Computed values

According to r2SCAN, Ag4SiGeSe2S4 in No. 8 has a highest zone-centre vibration of the computed cell of 559.1 cm⁻¹ and an energy of mixing from Ag4SiGeSe6 and Ag4SiGeS6 in the Cm structure of -16.33 meV/atom. At the PET-OMat-S (machine-learned potential) level, rock-salt GaTe (ε_[111] = -1%, uniaxial) shows an energy relative to the unstrained cell of 0.477 meV/atom and a uniaxial stress, positive in tension of -0.563 GPa. According to r2SCAN, RuPt5Al6 in No. 12 has an energy of formation of -0.99 eV per atom. At the MACE-MPA-0 (machine-learned potential) level, ScZrIr2 in No. 65 (remark: doubtful: it relaxed to a cell whose proportions differ from the given one's by over 8%; without LO-TO splitting) shows a top optical phonon of 224 cm⁻¹.